r2SCAN meta-GGA run on Ti4VC5 (C2/m) finished: mass density = 5.10 g/cm3, energy relative to the most stable decomposition products = 9 meV per atom, energy of cohesion = 7.04 eV atom⁻¹, D(EF) = 0.23 per eV per atom